Formula & Symmetry & Functional & E(VB) − E(VB−1) in the spin channel of the valence-band maximum [eV] \\
\hline
LuFe2O4 & Pm & r2SCAN+U & 0.09 \\